Simulation summary

According to rev-vdW-DF2, CH₃N(CH)NH₂(a) → CH₃NCH(a) + NH₂(a) on the ruthenium (0001) surface has a r‡(N–N), breaking bond of 1.86 Å, a ν_imag of the transition state (magnitude, slab frozen) of 398 cm-1, a net Bader charge of the adsorbate at the transition state of -0.44 e and a ΔZPE‡ (forward) of -0.08 eV.
According to rev-vdW-DF2, N₂O* dissociation to NO* + N* at the (111) surface of iridium has a r‡(N–N), breaking bond of 1.82 Å, a ν_imag of the transition state (magnitude, slab frozen) of 343 cm-1, a net Bader charge of the adsorbate at the transition state of -0.71 e and a ΔZPE‡ (forward) of -0.03 eV.